Simulation summary

Task: estimate the r2SCAN meta-GGA result for ScPt3B (Cmm2).
Answer: net magnetic moment 0.00 μB per atom